First-principles data

optB88-vdW//rev-vdW-DF2 run on HCOOH(ads) → HCOO(ads) + H(ads) on chd-precovered (1.2 nm⁻²) Ru(101̄5), 1.69 nm² cell, chd: 1,3-cyclohexadiene (remark: the same calculation in rev-vdW-DF2 missed its lab check on clean surfaces' barriers; any barrier to entering the layer is left out) finished: apparent activation barrier, referenced to the gas-phase reactant = -0.83 eV
r²SCAN+rVV10//rev-vdW-DF2 run on the reaction HCOOH* → HCOO* + H* on Rh(211) precovered with 1.7 acac per nm², 1.78 nm² cell, acac: acetylacetonate (remark: the same calculation in rev-vdW-DF2 missed its lab check on clean surfaces' barriers; any barrier to entering the layer is left out; the slab's lower magnetic state isn't used) finished: apparent activation barrier, referenced to the gas-phase reactant = -0.84 eV
RPBE//rev-vdW-DF2 run on reaction SiH3CH3* → SiH2CH3* + H* on Si-terminated PtSi(011) (axes b < a < c) precovered with 4.4 PF3 per nm², slab area 1.58 × 10⁻¹⁴ cm² per cell (remark: the layer has a lower arrangement that the search missed; counts from the reactant's rearranged layer; the search may have missed a lower arrangement of the layer; any barrier to entering the layer is left out) finished: apparent activation barrier, referenced to the gas-phase reactant = 1.17 eV
r²SCAN+rVV10//rev-vdW-DF2 run on splitting of surface-bound N₂H₄ into 2 surface-bound NH₂ fragments on molybdenum(110) with a pre-existing iodine coverage of 6.2 atoms per nm², slab area 1.12 × 10⁻¹⁴ cm² per cell (remark: the same calculation in rev-vdW-DF2 missed its lab check on clean surfaces' barriers; any barrier to entering the layer is left out; only an estimate, as no saddle converged) finished: apparent activation barrier, referenced to the gas-phase reactant = -0.38 eV